HSE06 on r2SCAN geometries gives a Zn atom (bonded to 4 O at 1.89 to 2.03 Å) in a-InGaZnO4 (low density, 4.75 g/cc) (defect-free, melt-quenched sample 2) (remark: such values missed their lab check; a learned potential made the glass; the sign means little, as η is near 1) a zinc-67 quadrupolar coupling C_Q of -20.1 MHz.